Computed values

We ran r2SCAN+rVV10 with HSE06 band edges on a film of LaCuOS(101) on Ba₄Sb₂O(001) and found that its valence band offset of the film with respect to the substrate is -1.32 eV and its conduction band offset of the film with respect to the substrate is 0.58 eV.
When Pm-3m SrHg(100) on P4/nmm LaSF(001) is calculated with r2SCAN+rVV10 (remark: this method failed a lab check: work of separation), the interface separation energy is 0.92 J/m^2.
When P6/mmm ThNi2(10-11) on I4/mmm Sr2ZnN2(110) is calculated with r2SCAN+rVV10 with HSE06 band edges (remark: this method failed a lab check: a barrier's change between two metals on one substrate), the n-type SBH is -0.01 eV and the p-type SBH is 1.63 eV.
We ran r2SCAN+rVV10 with dielectric-dependent hybrid r2SCAN band edges on a film of CuBr(110) on InGaP₂(100) [zincblende (110)], coincidence cell 3 (remark: this method missed its lab check) and found that its valence band offset of the film with respect to the substrate is -0.03 eV and its conduction band offset of the film with respect to the substrate is 0.75 eV.